Computed values

amorphous indium gallium oxide with an atomic In:Ga ratio of 1:1, O atom (bonded to 4 In at 2.12 to 2.30 Å), quenched sample no. 3, free of defects by HSE06 on r²SCAN geometries (remark: such values missed their lab check; a learned potential made the glass) → oxygen-17 quadrupolar coupling C_Q 1.56 MHz
amorphous In-Ga-Zn oxide (In:Ga:Zn = 2:1:2), O atom (bonded to 4 In; 3.43 Å from the defect) at an O vacancy holding two H (charge 0; as two H on metals; the missing O was bonded to 2 In, 1 Ga and 1 Zn; nearest metals Zn at 1.9 Å, In at 2.2 Å, Ga at 2.3 Å, In at 2.6 Å and Zn at 3.1 Å) by r²SCAN (remark: such values missed their lab check; a learned potential made the glass; includes a lasting rearrangement of the glass) → oxygen-17 quadrupolar coupling C_Q -0.87 MHz, electric-field-gradient (EFG) asymmetry η 0.27
a-InGaZnO₄ obtained at a quenching rate of 270 K ps⁻¹, O atom (bonded to 1 In and 2 Ga; 2.51 Å from the defect) at interstitial H (charge +1; as a hydroxyl; nearest metals Ga at 2.3 Å, In at 2.5 Å, Ga at 2.5 Å, Zn at 2.6 Å and Ga at 2.7 Å) by LAK on r²SCAN geometries (remark: such values missed their lab check; a learned potential made the glass) → oxygen-17 quadrupolar coupling C_Q 5.01 MHz
amorphous In-Ga-Zn oxide (In:Ga:Zn = 3:1:2), O atom (bonded to 1 In, 2 Ga and 1 Zn; 2.67 Å from the defect) at an O vacancy holding two H (charge 0; as two H on metals; the missing O was bonded to 2 In and 1 Ga; nearest metals In at 1.8 Å, Ga at 2.1 Å, In at 2.4 Å, Ga at 3.1 Å and Zn at 3.4 Å) by r²SCAN (remark: such values missed their lab check; a learned potential made the glass; includes a lasting rearrangement of the glass; the sign means little, as η is near 1) → oxygen-17 quadrupolar coupling C_Q -2.39 MHz, electric-field-gradient (EFG) asymmetry η 0.93
amorphous indium gallium oxide with an atomic In:Ga ratio of 1:2, O atom (bonded to 1 In and 2 Ga; 2.47 Å from the defect) at interstitial H (charge -1; as H on metal; nearest metals In at 1.9 Å, In at 1.9 Å, Ga at 2.7 Å, Ga at 2.8 Å and Ga at 3.3 Å) by LAK on r²SCAN geometries (remark: such values missed their lab check; a learned potential made the glass; usually not the lowest form at this charge) → oxygen-17 quadrupolar coupling C_Q 5.10 MHz
amorphous In-Ga-Zn oxide (In:Ga:Zn = 3:1:1), O atom (bonded to 2 In, 1 Ga and 1 Zn at 1.88 to 2.37 Å), defect-free, quenched sample 3 by LAK on r²SCAN geometries (remark: such values missed their lab check; a learned potential made the glass) → oxygen-17 quadrupolar coupling C_Q -1.82 MHz
amorphous In-Ga-Zn-O (In:Ga:Zn = 1:3:6), O atom (bonded to 1 Ga and 3 Zn; 2.62 Å from the defect) at interstitial H (charge -1; as H on metal; nearest metals Zn at 1.6 Å, Ga at 2.4 Å, Zn at 2.8 Å, Zn at 2.9 Å and Zn at 3.0 Å) by LAK on r²SCAN geometries (remark: such values missed their lab check; a learned potential made the glass; usually not the lowest form at this charge; the sign means little, as η is near 1) → oxygen-17 quadrupolar coupling C_Q -2.93 MHz
amorphous In-Ga-Zn-O (In:Ga:Zn = 5:1:3), O atom (bonded to 3 In and 1 Zn at 1.96 to 2.41 Å), quenched sample no. 4, free of defects by r²SCAN with semicore states (remark: such values missed their lab check; a learned potential made the glass) → oxygen-17 quadrupolar coupling C_Q 2.93 MHz
amorphous indium zinc oxide with an atomic In:Zn ratio of 1:3, O atom (bonded to 2 In and 2 Zn; 2.63 Å from the defect) at an O vacancy (charge +2; the missing O was bonded to 4 In; nearest metals In at 2.2 Å, In at 2.5 Å, In at 2.6 Å, In at 2.6 Å and Zn at 2.9 Å) by r²SCAN (remark: such values missed their lab check; a learned potential made the glass) → oxygen-17 quadrupolar coupling C_Q 3.95 MHz, electric-field-gradient (EFG) asymmetry η 0.69
amorphous In-Ga-Zn-O (In:Ga:Zn = 4:2:3), O atom (bonded to 2 In and 2 Zn; 3.24 Å from the defect) at an O vacancy holding one H (charge +1; as H on metal; the missing O was bonded to 3 In and 1 Zn; nearest metals In at 2.1 Å, In at 2.3 Å, Zn at 2.4 Å, In at 2.7 Å and Zn at 3.1 Å) by r²SCAN (remark: such values missed their lab check; a learned potential made the glass) → oxygen-17 quadrupolar coupling C_Q 2.38 MHz, electric-field-gradient (EFG) asymmetry η 0.54
amorphous indium zinc oxide with an atomic In:Zn ratio of 1:5, O atom (bonded to 1 In and 3 Zn; 2.82 Å from the defect) at interstitial H (charge -1; as H on metal; nearest metals Zn at 1.7 Å, Zn at 1.7 Å, In at 2.7 Å, In at 3.0 Å and Zn at 3.0 Å) by r²SCAN (remark: such values missed their lab check; a learned potential made the glass; usually not the lowest form at this charge) → oxygen-17 quadrupolar coupling C_Q -2.10 MHz, electric-field-gradient (EFG) asymmetry η 0.74
amorphous In-Ga-Zn-O (In:Ga:Zn = 1:1:2), O atom (bonded to 1 Ga and 2 Zn at 1.83 to 1.94 Å), quenched sample no. 4, free of defects by r²SCAN with semicore states (remark: such values missed their lab check; a learned potential made the glass) → oxygen-17 quadrupolar coupling C_Q 4.91 MHz
amorphous In-Ga-Zn-O (In:Ga:Zn = 1:2:1), O atom (bonded to 2 In, 1 Ga and 1 Zn; 3.10 Å from the defect) at an O vacancy holding two H (charge 0; as two H on metals; the missing O was bonded to 3 In; nearest metals In at 2.1 Å, In at 2.1 Å, In at 2.1 Å, Ga at 3.2 Å and Zn at 3.7 Å) by r²SCAN (remark: such values missed their lab check; a learned potential made the glass) → oxygen-17 quadrupolar coupling C_Q 1.98 MHz, electric-field-gradient (EFG) asymmetry η 0.37
amorphous In-Ga-Zn-O (In:Ga:Zn = 2:1:3), O atom (bonded to 2 In, 1 Ga and 1 Zn; to 3 In and 1 Ga without the defect; 2.75 Å from the defect) at interstitial H (charge -1; as a hydroxyl; nearest metals Zn at 2.4 Å, Ga at 2.5 Å, In at 2.7 Å, In at 2.7 Å and In at 2.7 Å) by r²SCAN (remark: such values missed their lab check; a learned potential made the glass; metals trap two of the electrons, and in HSE06 such forms are almost never as stable as charge +1; includes a lasting rearrangement of the glass) → oxygen-17 quadrupolar coupling C_Q 4.08 MHz, electric-field-gradient (EFG) asymmetry η 0.15
amorphous In-Ga-Zn-O (In:Ga:Zn = 1:3:2), O atom (bonded to 2 In and 1 Ga; 3.82 Å from the defect) at interstitial H (charge -1; as a hydroxyl; nearest metals Ga at 2.4 Å, Zn at 2.6 Å, In at 3.0 Å, Ga at 3.1 Å and Zn at 3.3 Å) by LAK on r²SCAN geometries (remark: such values missed their lab check; a learned potential made the glass; metals trap two of the electrons, and in HSE06 such forms are almost never as stable as charge +1; includes a lasting rearrangement of the glass) → oxygen-17 quadrupolar coupling C_Q 5.16 MHz
amorphous Ga-Zn oxide (Ga:Zn = 1:5), O atom (bonded to 4 Zn at 1.91 to 2.02 Å) (the lower in coupling of 2 such), defect-free, quenched sample 2 by LAK on r²SCAN geometries (remark: such values missed their lab check; a learned potential made the glass) → oxygen-17 quadrupolar coupling C_Q -1.79 MHz
amorphous gallium zinc oxide with an atomic Ga:Zn ratio of 2:1, O atom (bonded to 2 Ga and 1 Zn at 1.84 to 1.94 Å), quenched sample no. 1, free of defects by LAK on r²SCAN geometries (remark: such values missed their lab check; a learned potential made the glass) → oxygen-17 quadrupolar coupling C_Q 4.88 MHz
amorphous In2O3, O atom (bonded to 4 In at 2.08 to 2.32 Å), defect-free, quenched sample 4 by HSE06 on r²SCAN geometries (remark: such values missed their lab check; a learned potential made the glass) → oxygen-17 quadrupolar coupling C_Q -2.31 MHz
amorphous In-Ga-Zn-O (In:Ga:Zn = 4:1:1), O atom (bonded to 3 In and 1 Zn; 2.68 Å from the defect) at an O vacancy holding one H (charge +1; as H on metal; the missing O was bonded to 3 In and 1 Ga; nearest metals In at 2.1 Å, Ga at 2.2 Å, In at 2.3 Å, In at 2.7 Å and Zn at 3.0 Å) by LAK on r²SCAN geometries (remark: such values missed their lab check; a learned potential made the glass) → oxygen-17 quadrupolar coupling C_Q 2.22 MHz
amorphous gallium zinc oxide with an atomic Ga:Zn ratio of 1:2, O atom (bonded to 4 Zn; 3.92 Å from the defect) at an O vacancy (charge 0; the missing O was bonded to 2 Ga and 1 Zn; nearest metals Ga at 1.6 Å, Ga at 1.6 Å, Zn at 2.9 Å, Zn at 3.4 Å and Zn at 3.4 Å) by HSE06 on r²SCAN geometries (remark: such values missed their lab check; a learned potential made the glass; includes a lasting rearrangement of the glass) → oxygen-17 quadrupolar coupling C_Q 4.76 MHz
amorphous Ga2O3, O atom (bonded to 4 Ga; 2.38 Å from the defect) at an O vacancy holding two H (charge +2; as one H on metal and a hydroxyl; the missing O was bonded to 3 Ga; nearest metals Ga at 1.8 Å, Ga at 1.9 Å, Ga at 2.2 Å, Ga at 2.8 Å and Ga at 2.9 Å) by LAK on r²SCAN geometries (remark: such values missed their lab check; a learned potential made the glass) → oxygen-17 quadrupolar coupling C_Q 3.57 MHz
amorphous In-Ga-Zn-O (In:Ga:Zn = 2:1:1), O atom (bonded to 2 In and 1 Ga; 3.41 Å from the defect) at an O vacancy (charge +2; the missing O was bonded to 2 In and 1 Ga; nearest metals In at 2.2 Å, Ga at 2.9 Å, Zn at 3.2 Å, In at 3.4 Å and Ga at 3.8 Å) by HSE06 on r²SCAN geometries (remark: such values missed their lab check; a learned potential made the glass) → oxygen-17 quadrupolar coupling C_Q 5.10 MHz
amorphous In-Zn oxide (In:Zn = 1:2), O atom (bonded to 4 Zn at 1.94 to 2.02 Å), defect-free, quenched sample 2 by r²SCAN with semicore states (remark: such values missed their lab check; a learned potential made the glass) → oxygen-17 quadrupolar coupling C_Q 2.81 MHz
amorphous In-Ga-Zn-O (In:Ga:Zn = 10:1:1), O atom (bonded to 3 In; 3.09 Å from the defect) at interstitial H (charge -1; as a hydroxyl; nearest metals In at 2.5 Å, In at 2.6 Å, In at 2.8 Å, In at 2.8 Å and Zn at 3.4 Å) by HSE06 on r²SCAN geometries (remark: such values missed their lab check; a learned potential made the glass; it may ionize in a larger cell; metals trap two of the electrons, and in HSE06 such forms are almost never as stable as charge +1) → oxygen-17 quadrupolar coupling C_Q 6.35 MHz
amorphous indium gallium oxide with an atomic In:Ga ratio of 2:1, O atom (bonded to 3 In; 3.01 Å from the defect) at an O vacancy holding one H (charge -1; as H on metal; the missing O was bonded to 3 In and 1 Ga; nearest metals In at 1.7 Å, Ga at 2.2 Å, In at 2.2 Å, Ga at 2.5 Å and Ga at 3.5 Å) by HSE06 on r²SCAN geometries (remark: such values missed their lab check; a learned potential made the glass; metals trap two of the electrons, and in HSE06 such forms are almost never as stable as charge +1) → oxygen-17 quadrupolar coupling C_Q 3.68 MHz
amorphous In-Ga-Zn-O (In:Ga:Zn = 1:1:4), O atom (bonded to 2 In and 2 Zn; 2.52 Å from the defect) at an O vacancy (charge +2; the missing O was bonded to 2 In, 1 Ga and 1 Zn; nearest metals In at 1.9 Å, Zn at 2.0 Å, Ga at 2.4 Å, In at 2.6 Å and Zn at 3.2 Å) by r²SCAN (remark: such values missed their lab check; a learned potential made the glass) → oxygen-17 quadrupolar coupling C_Q 2.68 MHz, electric-field-gradient (EFG) asymmetry η 0.20
amorphous In-Ga-Zn-O (In:Ga:Zn = 2:3:1), O atom (bonded to 2 In, 1 Ga and 1 Zn; 3.17 Å from the defect) at interstitial H (charge +1; as a hydroxyl; nearest metals Ga at 2.6 Å, Zn at 2.6 Å, Ga at 2.6 Å, Ga at 2.9 Å and Ga at 3.3 Å) by HSE06 on r²SCAN geometries (remark: such values missed their lab check; a learned potential made the glass) → oxygen-17 quadrupolar coupling C_Q -3.24 MHz
amorphous indium gallium oxide with an atomic In:Ga ratio of 1:5, O atom (bonded to 1 In and 2 Ga; 3.21 Å from the defect) at an O vacancy holding one H (charge -1; as H on metal; the missing O was bonded to 1 In and 2 Ga; nearest metals Ga at 1.9 Å, In at 2.0 Å, Ga at 2.4 Å, Ga at 3.4 Å and Ga at 3.6 Å) by LAK on r²SCAN geometries (remark: such values missed their lab check; a learned potential made the glass; metals trap two of the electrons, and in HSE06 such forms are almost never as stable as charge +1) → oxygen-17 quadrupolar coupling C_Q 5.27 MHz
amorphous In-Ga-Zn-O (In:Ga:Zn = 3:2:1), O atom (bonded to 3 In and 1 Ga; 3.64 Å from the defect) at an O vacancy (charge 0; the missing O was bonded to 2 In and 2 Ga; nearest metals In at 1.9 Å, Ga at 2.2 Å, In at 2.3 Å, Ga at 2.4 Å and In at 2.9 Å) by LAK on r²SCAN geometries (remark: such values missed their lab check; a learned potential made the glass; the sign means little, as η is near 1) → oxygen-17 quadrupolar coupling C_Q -3.09 MHz
amorphous In-Ga oxide (In:Ga = 3:1), O atom (bonded to 3 In and 1 Ga; 2.40 Å from the defect) at interstitial H (charge +1; as a hydroxyl; nearest metals Ga at 2.4 Å, In at 2.5 Å, Ga at 2.5 Å, In at 2.6 Å and In at 3.3 Å) by HSE06 on r²SCAN geometries (remark: such values missed their lab check; a learned potential made the glass) → oxygen-17 quadrupolar coupling C_Q -0.81 MHz
amorphous In-Zn oxide (In:Zn = 5:1), O atom (bonded to 4 In; 3.23 Å from the defect) at interstitial H (charge +1; as a hydroxyl; nearest metals In at 2.4 Å, Zn at 2.5 Å, In at 2.6 Å, Zn at 2.9 Å and In at 3.2 Å) by LAK on r²SCAN geometries (remark: such values missed their lab check; a learned potential made the glass) → oxygen-17 quadrupolar coupling C_Q 1.11 MHz
amorphous In-Ga-Zn-O (In:Ga:Zn = 1:4:1), O atom (bonded to 3 Ga at 1.86 to 1.90 Å), quenched sample no. 1, free of defects by HSE06 on r²SCAN geometries (remark: such values missed their lab check; a learned potential made the glass) → oxygen-17 quadrupolar coupling C_Q 5.39 MHz